Crystal; Space group; Case; Functional; Result
Ag8Ga7InO16; C2/m, #12; carriers: electrons; HSE06 with spin-orbit coupling where it matters, over all directions; electron effective mass m* 0.37 m_e
PSc4Si8Tc6; P1, #1; spin polarization neglected; r2SCAN; V/N 14.9 Å³ per atom